{"formula": "CH3CH2CH3* → CH3CH2CH2* + H* on C49 TiSi2(021) (Si-terminated, a < c < b setting)", "xc": "RPBE//rev-vdW-DF2", "energy of the transition state relative to the gas-phase reactant [eV]": 1.90}
{"formula": "Pca21-phase Hf0.5Zr0.5O2 doped with 6.25% Y and 6.25% Ga (cation-site basis) and containing 3.12% compensating O vacancies (O-site basis)", "case": "stress-free, one quasi-random Hf14Zr14Y2Ga2O62 cell, single domain, axis 1 the long one and 3 along the polarization as counted from fluorite", "xc": "DFT (PBEsol)", "remark": "not checked against measurements", "elastic constant C44 [GPa]": 71, "elastic constant C55 [GPa]": 61, "elastic constant C66 [GPa]": 94}
{"formula": "(110)-oriented silicon terminated with one hydrogen per topmost surface atom", "case": "PH3 adsorbed, 1.25 nm² cell", "xc": "rev-vdW-DF2//r2SCAN+rVV10", "remark": "not checked against measurements", "molecular adsorption energy (negative if bound) [eV]": -0.16}
{"formula": "ZnInGaO4 (IGZO)", "sg": "R3m, No. 160", "case": "Zn-site Mn", "xc": "r2SCAN with HSE06 band edges", "remark": "such peaks were too low in GaN; this method missed its lab check on levels", "emission peak if radiative (electron capture at charge +2) [eV]": 0.74}
{"formula": "Ir(111) surface with a 1/4 ML (2×2) oxygen overlayer in fcc hollow sites", "case": "Ru atom (in C14H17Ru; bonded to 10 C) of the adsorbed product of the step Ru(EtCp)2 → C14H17Ru* + H* (Ru(EtCp)2 dissociates at a C-H bond of an ethyl's CH3), coverage 0.98 per nm²", "xc": "RPBE ΔSCF on r2SCAN+rVV10 geometries", "remark": "not checked against measurements; the product may have lower forms; less sure for a transition metal in a compound", "core-level Ru 3d5/2 binding-energy shift (relative to Ru bonded to 10 C in gaseous Ru(EtCp)2, after adding the adsorbate-free surface's work function) [eV]": -0.03}
{"formula": "O2/Co(0001), clean surface", "case": "coverage 1.19 per nm², intact", "xc": "r2SCAN+rVV10", "remark": "a lower site may have been missed; at best metastable, as a reacted form is lower in r2SCAN+rVV10", "deformation energy of the surface [eV]": 0.33, "deformation energy of the adsorbate [eV]": 1.78, "interaction energy of the deformed adsorbate and surface [eV]": -4.08, "nonlocal dispersion term of the adsorption energy [eV]": -0.18, "zero-point energy change on adsorption [eV]": 0.03, "highest harmonic wavenumber of the adsorbate [cm-1]": 644}
{"formula": "hexagonal lanthanum sesquioxide", "case": "vacancy-Al pair (V_O–Al_La), in its lowest form at each charge", "xc": "DFT (r2SCAN)", "remark": "its two charges lie on unlike sites or axes; not checked against measurements", "transition level above valence band (+1/0) [eV]": 3.72, "pressure coefficient of the transition level's height above the valence band (+1/0) [meV/GPa]": 7, "pressure coefficient of the transition level's depth below the conduction band (+1/0) [meV/GPa]": -5}
{"formula": "amorphous oxide with a metal composition of In:Ga:Zn = 4:2:3", "case": "O atom (neighbours In at 2.12 Å (which has 6 O), In at 2.14 Å (5 O), In at 2.20 Å (6 O), Zn at 2.26 Å (5 O)), defect-free, quenched sample 4, 1 eV broadening, energy scale calibrated to ZnO's measured peak", "xc": "r2SCAN with half a core hole", "remark": "such values missed their lab check; a learned potential made the glass", "onset of the O K-edge absorption (where the cross-section reaches 0.25 Mb) [eV]": 531.34, "centroid of the O K-edge absorption (over 528 to 548 eV) [eV]": 538.34, "peak energy of the O K-edge absorption (1st of 2 peaks) [eV]": 534.1, "peak energy of the O K-edge absorption (2nd of 2 peaks) [eV]": 538.7}
{"formula": "surface dissociation step RhCl(CO)* + * → Rh(CO)* + Cl* on Al/Rh-terminated RhAl(110)", "xc": "harmonic transition-state theory on rev-vdW-DF2", "remark": "this method missed its lab check on barriers", "log10 of the forward rate constant in s⁻¹ (200 °C)": 6.7, "log10 of the forward rate constant in s⁻¹ (300 °C)": 7.7, "log10 of the forward rate constant in s⁻¹ (400 °C)": 8.5, "log10 of the backward rate constant in s⁻¹ (300 °C, per site at unit coverages)": 10.1}
{"formula": "ionization of [Ti(C2H4NO2)(OH)3(H2O)] in water to its conjugate base [TiO(C2H4NO2)(OH)2(H2O)]⁻ and H⁺", "case": "ligand, in any protonation state: glycinate", "xc": "ωB97M-V/SMD//B3LYP-D4 with no outer waters and a literature proton hydration energy", "remark": "this method missed its lab check; the method's mean absolute error on like measurements is 4.1 log units", "pKa at 25 °C": 6.9, "standard Gibbs energy of reaction at 25 °C [kJ/mol]": 39.3}
{"formula": "Al(CH3CH(CH2)CH3)3 adsorbed on Al/Ni-terminated NiAl(110) precovered with 3.0 (Cp) per nm²", "case": "1.64 nm² cell", "xc": "rev-vdW-DF2", "remark": "this method missed its lab check on clean surfaces; it may split as it lands; an adsorbed state may be short-lived; it binds differently on the clean surface", "change in adsorption energy from the clean surface (positive if weaker) [eV]": 0.18}
{"formula": "the reaction Rh(CH2CHCHCH2)* + O* → Rh* + CH2CHCHCH2O* on Rh(211)", "xc": "RPBE//rev-vdW-DF2", "remark": "the saddle is only one stage's, and another may be higher; DFT didn't follow the whole path", "activation barrier from the separately adsorbed reactants [eV]": 2.09}